Computed values

## K adatom on free-standing monolayer 2H-MoTe₂
hybrid DFT (HSE06) results
remark: such sites, shapes and spins missed their lab check
q_Bader(K), charge state 0: 0.87 e
d_min(K–Te) in charge state -1: 3.35 angstrom
out-of-plane height of K above the monolayer's outer atomic plane in the -1 charge state: 2.60 angstrom
q_Bader(K), charge state -1: 0.85 e

## 4H-SiC [P63mc], interstitial K
DFT (r2SCAN) results
Bader charge of the K atom in charge state +1: 0.34 e